r²SCAN gives Ag2PtNi [P4mm, tetragonal] a DOS at EF of 0.65 per eV per atom.
r²SCAN+rVV10 gives MnTaTe4 [P-3m1] a DOS at EF of 0.47 per eV per atom.
r²SCAN predicts that Sr2Pd6GaP [R-3m] has a DOS at EF of 0.074 per eV per atom.
r²SCAN gives Al12V [Im-3, cubic] a DOS at EF of 0.43 per eV per atom.